First-principles data

formula; symmetry; case; experiment; functional; remark; E_form [eV/atom]
monoclinic CoHf6Ni3Si6; Cm; -; -; r2SCAN meta-GGA; -; -0.88
ScTaInC; P-6m2; -; -; PET-OMAD-S (machine-learned potential); -; -0.60
ZrTiNO; R3m; -; -; DFT-LDA; doubtful: it includes the strain energy of another functional's geometry; -2.50
monoclinic AlSi2SnY2; C2/m; -; -; PET-OMat-S (machine-learned potential); -; -0.53
orthorhombic MoSi4W; Cmmm; -; -; GGA-PBE; -; -0.42
HfTiGeSi3; C2; -; -; r2SCAN+D3(BJ)-ATM; -; -0.48
orthorhombic O8VZr3; Immm; -; -; GGA-PBE; -; -3.07
Ge2BiSbTe5; Cm; -; -; AM05; doubtful: it includes the strain energy of another functional's geometry; -0.07
tetragonal Au4Ti; I4/m; -; -; GGA-PBE; doubtful: it includes the strain energy of another functional's geometry; -0.28
orthorhombic titanium(IV) oxide (TiO2); Pnma; -; TiO2 (rutile, P42/mnm): formation enthalpy -944 kJ/mol, or -3.261 eV/atom (298 K); GGA-PBE; doubtful: it includes the strain energy of another functional's geometry; -3.01
orthorhombic GeLi8O8Si; Amm2; -; -; GGA-PBEsol; -; -2.17
tetragonal HfO4V; P-42_1m; -; -; GGA-PBEsol; -; -2.96
trigonal Cd5In3; P3m1; -; -; PET-OMAD-S (machine-learned potential); -; 0.03
orthorhombic As2Ga3InN2; Fmm2; -; -; GGA-PBEsol; -; -0.09
trigonal Al6As3NP2; P31m; -; -; GGA-PBE; -; -0.57
orthorhombic AlAs2Ga; Pmc2_1; -; -; MACE-MPA-0 (machine-learned potential); -; -0.42
orthorhombic CoSiTi; Pnma; -; -; GGA-PBEsol; -; -0.89
monoclinic GaInSe2; C2/m; -; -; r2SCAN+D3(BJ); doubtful: it includes the strain energy of another functional's geometry; -0.61
orthorhombic GeNi2Si; Pmm2; -; -; GGA-PBEsol; doubtful: it includes the strain energy of another functional's geometry; -0.36
orthorhombic Cl4CsK2Na; Amm2; -; -; PET-MAD-S 1.6 (machine-learned potential); -; -2.07
monoclinic Al2NbO8Ta; P2; -; -; GGA-PBE; doubtful: it includes the strain energy of another functional's geometry; -2.86
monoclinic sodium lithium carbonate (NaLiCO3); C2/m; -; -; RPBE+D3; doubtful: it includes the strain energy of another functional's geometry; -1.73
theta-Al2Cu; I4/mcm; -; formation enthalpy -9.75 kcal/mol (298 K); PET-OMat-S (machine-learned potential); -; -0.14
cubic Hg3PbS4; Pm-3m; -; -; SCAN; doubtful: it includes the strain energy of another functional's geometry; -0.14
monoclinic MoS4W; C2/m; -; -; vdW-DF-cx; doubtful: it includes the strain energy of another functional's geometry; -1.07
3R-WS2; R3m; -; WS2 (P63/mmc): formation enthalpy -62 kcal/mol (298 K); PET-OMat-S+D3(BJ) (machine-learned potential); -; -0.95
maslovite (BiPtTe); -; -; -; optB88-vdW; doubtful: it includes the strain energy of another functional's geometry; -0.29
monoclinic Al2GaInO6; Cm; -; -; DFT-LDA; -; -2.67
cubic BiMg3; Pm-3m; -; -; PBEsol+D3(BJ); doubtful: it includes the strain energy of another functional's geometry; -0.15
monoclinic BiSbTe3; P2_1/m; 2D slab, number of layers: 1; -; DFT-LDA; doubtful: it includes the strain energy of another functional's geometry; -0.09
SrRu2As2; I4/mmm; -; -; MACE-MPA-0 (machine-learned potential); -; -0.68
monoclinic GeN8Si3Sn2; Pm; -; -; PBEsol+D3(BJ); doubtful: it includes the strain energy of another functional's geometry; -0.59